formula  space group  case  functional  remark  result
serrabrancaite (MnPO$_4$·H$_2$O)  -  for T = 300 K  r²SCAN+U  -  lattice contribution to the thermal conductivity along a within one grain of size 100 nm 7.6 W/m·K; lattice thermal conductivity along the b axis within a single 100 nm grain 7.0 W/m·K; grain-interior phonon thermal conductivity parallel to c at 100 nm grain size 5.0 W/m·K
Mg$_4$RhAu$_2$  R$\bar{3}$m  197Au Mössbauer spectrum  r2SCAN meta-GGA  -  gold quadrupole splitting Δ -0.56 mm/s; principal EFG component V$_{zz}$ at the Au site -5.26 ×10²¹ V/m²; EFG asymmetry parameter η at the Au site 0.00
Rb4ThMo4O16  C2/c  Nb on Th's site  r²SCAN with HSE06 band edges  further charges may be stable  ZPL for capture of a valence-band hole (initial charge state 0) 3.68 eV; relaxation energy for hole capture in charge state 0 0.70 eV; mean phonon energy E$_{ph}$ for capture of a hole by the 0 charge state 90 meV; lower-bound Huang-Rhys factor for capture of a hole by the defect with charge 0 7.8; crossing-point barrier for nonradiative multiphonon hole capture by the center in charge state 0 3.16 eV; luminescence peak if a centre of charge 0 captures a hole radiatively 2.98 eV
AgGaTeSe  I2$_1$2$_1$2$_1$  -  r²SCAN+rVV10  -  Ag root mean square displacement (1D RMSD) at 0 K 0.056 Å; Ga root mean square displacement (1D RMSD) at 0 K 0.046 Å; Te root mean square displacement (1D RMSD) at 0 K 0.042 Å; Se root mean square displacement (1D RMSD) at 0 K 0.046 Å
Mn$_3$Co$_4$Ge  I4/mmm  -  r2SCAN meta-GGA  -  lowest bulk plasmon energy 16.60 eV; hyperbolic bandwidth 0.00 eV
arsenene/MgAl$_2$Se$_4$ van der Waals heterostructure  -  -  r²SCAN+rVV10 with HSE06 band edges  this method failed a lab check: barrier for holes  valence-band edge of MgAl$_2$Se$_4$ above that of arsenene 0.284 eV
CoIr  Cm  -  r²SCAN + SOC  -  magnetocrystalline anisotropy K 8.83 MJ/m³; magnetocrystalline energy 1.4 meV per magnetic atom; μ₀H_K 20 T; κ (magnetic hardness) 3.05; upper limit of the energy product 238 kJ/m³
Ba$_3$YB$_9$O$_{18}$  P6$_3$/m  electrons in the conduction band  r²SCAN + SOC  -  Seebeck coefficient at 900 K and a carrier concentration of 1e+21 cm⁻³ -29 uV/K
a-FeGaZrB (atomic ratio Fe:Ga:Zr:B = 68:12:6:14)  -  -  r2SCAN meta-GGA  a learned potential made the glass; the density missed its lab check  mean coordination by solid-angle shells 12.120; mean bond length by solid-angle shells 2.557 Å
MnPdSi  Pnma  -  r²SCAN + SOC  -  orbital magnetic moment of manganese with spins along the b axis 0.011 μB; Mn orbital moment for magnetization along the a axis 0.013 μB
CaFeF$_6$  P$\bar{1}$  -  r²SCAN + SOC  -  m$_{orb}$(Fe) for M ∥ [0.32 1 −0.67] -0.006 μB; m$_{orb}$(Fe) for M ∥ [1 −0.63 −0.60] 0.002 μB
Sc$_2$Mn$_2$C$_3$  C2/m  -  r2SCAN meta-GGA  -  antiferromagnetic-to-paramagnetic transition temperature 509 K; mean-field ordering temperature 791 K; Weiss temperature θ$_W$ 154 K; magnon bandwidth 342 meV; highest magnon speed 50 km/s; minimum magnon velocity v$_{min}$ 28 km/s
K$_4$Au$_6$S$_5$  P$\bar{6}$2c  -  r²SCAN+rVV10  -  principal EFG component V$_{zz}$ at the Au site -50.0 ×10²¹ V/m²; EFG asymmetry parameter η at the Au site 0.23; magnitude of e²qQ/h at the Au site 661 MHz; maximum gold nuclear quadrupole resonance (NQR) frequency 333 MHz
tetragonal HfO$_2$ (100)/trigonal GeO$_2$ (10$\bar{1}$1) junction  -  -  r²SCAN+rVV10  -  work of interfacial separation 1.68 J m⁻²
Ta$_2$FeRh$_9$  P4/mmm  -  r²SCAN + SOC  -  magnetocrystalline anisotropy K -0.039 MJ/m³; magnetocrystalline energy -0.041 meV per magnetic atom
CaIr$_2$Al$_3$  Cmcm  193Ir Mössbauer spectrum  r2SCAN meta-GGA  -  iridium quadrupole splitting Δ -4.73 mm/s; principal EFG component V$_{zz}$ at the Ir site -30.7 ×10²¹ V/m²; EFG asymmetry parameter η at the Ir site 0.00
SrCu$_2$F$_8$  I422  holes in the valence band  HSE06 + SOC  The holes are so heavy that they may hop rather than move in bands, which the calculation assumes  Seebeck coefficient at 600 K and a carrier concentration of 1e+18 cm⁻³ 850 uV/K; Seebeck coefficient at 600 K and a carrier concentration of 1e+19 cm⁻³ 652 uV/K; Seebeck coefficient at 600 K and a carrier concentration of 1e+20 cm⁻³ 454 uV/K; Seebeck coefficient at 600 K and a carrier concentration of 1e+21 cm⁻³ 258 uV/K
Na$_2$HgPtI$_6$  P1  -  r²SCAN+rVV10  -  principal EFG component V$_{zz}$ at the Hg site -44.7 ×10²¹ V/m²; EFG asymmetry parameter η at the Hg site 0.15; magnitude of e²qQ/h at the Hg site 418 MHz; maximum mercury nuclear quadrupole resonance (NQR) frequency 210 MHz
SrNb$_2$O$_6$  P2$_1$/c  Nb-site W (W$_\text{Nb}$), crystallographic site 4e at (0.01, 0.53, 0.14), synthesis conditions most favoring the defect  r²SCAN with HSE06 band edges  -  defect formation energy with E$_F$ halfway between the VBM and CBM -1.31 eV
In4Sb2S9  P-3c1  holes  r²SCAN + SOC  The undoped crystal's own electrons and holes change the coefficient by 10 μV/K or more up to 10¹⁸ per cm³ at 900 K, and the second set's often at heavier doping and lower temperature too. Those values hang on the gap, and on giving electrons and holes the same relaxation time. r2SCAN usually makes a gap too narrow. HSE06 gives these bands a gap of 1.43 eV  Seebeck coefficient at 300 K and a carrier concentration of 1e+18 cm⁻³ 668 uV/K; Seebeck coefficient at 300 K and a carrier concentration of 1e+19 cm⁻³ 470 uV/K; Seebeck coefficient at 300 K and a carrier concentration of 1e+20 cm⁻³ 270 uV/K; Seebeck coefficient at 300 K and a carrier concentration of 1e+21 cm⁻³ 68 uV/K
SnVI$_4$  C2/m  -  r²SCAN + SOC  -  magnetocrystalline anisotropy K 0.050 MJ/m³; magnetocrystalline energy 0.069 meV per magnetic atom
La2AgP2O  C2/m  F on O's site, in the growth that favours it most  r²SCAN with HSE06 band edges  further charges may be stable  defect formation energy with E$_F$ halfway between the VBM and CBM 0.52 eV
Y$_2$Au$_4$CdIn  P4/mmm  197Au Mössbauer spectrum  r2SCAN meta-GGA  -  gold quadrupole splitting Δ 0.19 mm/s; principal EFG component V$_{zz}$ at the Au site 1.60 ×10²¹ V/m²; EFG asymmetry parameter η at the Au site 0.84
Zr$_4$FeCo$_3$  I4/mmm  -  r²SCAN + SOC  -  magnetocrystalline anisotropy K -0.12 MJ/m³; magnetocrystalline energy -0.026 meV per magnetic atom
Sc$_2$FeZn  P4/mmm  -  r2SCAN meta-GGA  -  T$_C$ 778 K; mean-field ordering temperature 1100 K; Weiss temperature θ$_W$ 1100 K; magnon bandwidth 411 meV; magnon stiffness 1450 meV Å²; A$_{ex}$ 9.5 pJ/m
Y$_4$Pd$_2$O  I4/mmm  -  r2SCAN meta-GGA  -  EFG asymmetry parameter η at the O site 0.03
Sc3AuN  C2/c, #15  Au-197 Mossbauer data  r2SCAN meta-GGA  -  gold quadrupole splitting Δ -1.20 mm/s; principal EFG component V$_{zz}$ at the Au site -11.3 ×10²¹ V/m²; EFG asymmetry parameter η at the Au site 0.02
CuPS$_3$  P4$_2$/mnm  -  r²SCAN + SOC  The undoped crystal's own electrons and holes change the coefficient by 10 μV/K or more up to 10¹⁸ per cm³ at 900 K, and the second set's often at heavier doping and lower temperature too. Those values hang on the gap, and on giving electrons and holes the same relaxation time. r2SCAN usually makes a gap too narrow  undoped electrical conductivity over relaxation time at 600 K 1.4e-05 ×10¹⁸ per Ω m s
TlBiS$_2$ (0001) with an AgBr (111) overlayer  -  -  r²SCAN+rVV10 with HSE06 band edges  this method missed its lab check  conduction-band edge of AgBr above that of TlBiS$_2$ 1.07 eV
Nb$_{12}$AuGa$_3$  Pmmm  197Au Mössbauer spectrum  r2SCAN meta-GGA  -  gold quadrupole splitting Δ 0.47 mm/s; principal EFG component V$_{zz}$ at the Au site 4.34 ×10²¹ V/m²; EFG asymmetry parameter η at the Au site 0.44
SrCa$_2$YRh  P4/mmm  -  r2SCAN meta-GGA  -  DOS at E$_F$ 0.53 per eV per atom; bare electronic specific heat coefficient γ 6.25 mJ/(mol K²)
MnPd$_4$Sb  C2/m  -  r²SCAN + SOC  -  magnetocrystalline anisotropy K 0.10 MJ/m³; magnetocrystalline energy 0.061 meV per magnetic atom; μ₀H_K 0.48 T; κ (magnetic hardness) 0.67